## Co4NiCu2(11-20) surface [R-3m], d_slab = 4.9 Å
EAM (force field) results
specific surface energy: 2.1 J/m^2

## AuAg2Sn [P4/mmm], Cu substituting for Ag, 1 in 16
r2SCAN results
density of states within about 0.4 eV of the Fermi energy: 0.294 states/eV per atom

## Y2I3 [C2/m]
r²SCAN+D3(BJ) results
computed largest energy gap near the Fermi level: 0.658 eV
computed gap between the highest occupied and lowest unoccupied levels: 0.658 eV

## Ag2CO3 (disilver carbonate) [P21/m], Zr_{Ag} defect, 1/12 substitution
SevenNet-l3i5 (machine-learned potential) results
ΔE_sub: -4.4 eV